First-principles data

MgCdZn2O4 [P3m1] was studied in DFT (PBE), where its Debye temperature from elastic constants equals 356.1 K.
Within GFN1-xTB (tight binding), InGa3N3As [Cm] is found to have a Debye temperature from elastic constants of 319.8 K.
LiRuN [P6₃mc, no. 186] was studied in DFT (PBEsol), where its Debye temperature from elastic constants equals 364.8 K.
HfZn₂Al [P4/mmm, no. 123] was studied in DFT (PBEsol), where its Debye temperature from elastic constants equals 386.1 K.
GaB₄As₅ [Cm, no. 8] was studied in PET-OMAD-S (machine-learned potential), where its Debye temperature from elastic constants equals 528.4 K.
ordered AlP₀.₅As₀.₅ [R3m, no. 160] (on the lattice of Ga2PAs) was studied in DFT (PBEsol), where its Debye temperature from elastic constants equals 442.7 K.
Within DFT (PBE), WTaC₂ [P4/mmm, no. 123] is found to have a Debye temperature from elastic constants of 552.6 K.
K3SbS4 [R3c] was studied in PET-OMAD-S+D3(BJ) (machine-learned potential), where its Debye temperature from elastic constants equals 207.4 K.
Sn₂GeSi₃N₈ [Pm, no. 6] was studied in SevenNet-0 (machine-learned potential), where its Debye temperature from elastic constants equals 515.8 K.
Within DFT (PBEsol), D022 Pd3Ta [I4/mmm] is found to have a Debye temperature from elastic constants of 363.1 K.
Within revPBE, CaCdSSe [Pmm2, no. 25] is found to have a Debye temperature from elastic constants of 163.7 K.
Hf₂N₂S [P6₃/mmc, no. 194] was studied in DFT (PBE), where its Debye temperature from elastic constants equals 383.7 K.
Within DFT (PBE), Li₂NbAsO₆ [R3̄, no. 148] is found to have a Debye temperature from elastic constants of 767.1 K.
ordered Si₀.₅Ge₀.₅ [Cm, no. 8] was studied in Tersoff (force field), where its Debye temperature from elastic constants equals 449.0 K.
Within DFT (PBEsol), Ni is found to have a Debye temperature from elastic constants of 525.2 K. As measured, it has a Debye temperature of 450 K (low-temperature value).
ordered GaP₀.₆As₀.₄ [Cm, no. 8] was studied in PET-OMat-S (machine-learned potential), where its Debye temperature from elastic constants equals 370.3 K.
Within RPBE, NaLiHg [P6̄m2, no. 187] is found to have a Debye temperature from elastic constants of 144.5 K.
Within bond-order (force field), cinnabar-type CdTe [P3₁21, no. 152] is found to have a Debye temperature from elastic constants of 152.5 K. Experimentally, CdTe (sphalerite, F-43m) has a Debye temperature of 164 K (0 K).
Within DFT-LDA, marcasite-type RuAs₂ [Pnnm, no. 58] is found to have a Debye temperature from elastic constants of 485.7 K.
LuGa₂AlO₆ [R3, no. 146] was studied in DFT (PBE), where its Debye temperature from elastic constants equals 508.1 K.
Within r2SCAN+rVV10, Ba₂AlTaO₆ [Fm3̄m, no. 225] is found to have a Debye temperature from elastic constants of 539.0 K.
wurtzite MgS [P63mc] (started as Cmc21) was studied in MACE-MPA-0 (machine-learned potential), where its Debye temperature from elastic constants equals 362.2 K.
ordered In₀.₈₇₅Al₀.₁₂₅N [Pm, no. 6] was studied in PET-OMAD-S (machine-learned potential), where its Debye temperature from elastic constants equals 391.9 K.
bct Si [I4/mmm, no. 139] was studied in r2SCAN meta-GGA, where its Debye temperature from elastic constants equals 573.4 K. When Si (phase not stated) is measured, the Debye temperature is 645 K (low temperature limit).